one Al atom on free-standing monolayer 1H-MoS2 with two S vacancies, one in each face and as close as they can be, at 2% biaxial tension / r2SCAN+rVV10 (remark: not checked against measurements) / permeation barrier across the sheet, referenced to the lowest-energy site: 1.84 eV
one Nb atom on an ideal, vacancy-free GaS ML membrane (freestanding) / r2SCAN+rVV10 (remark: not checked against measurements; the top is a crossing of two electronic states; the highest hop lies on one face, not in the crossing; a lower state that displaces an atom of the sheet isn't counted) / permeation barrier across the sheet, referenced to the lowest-energy site: 1.93 eV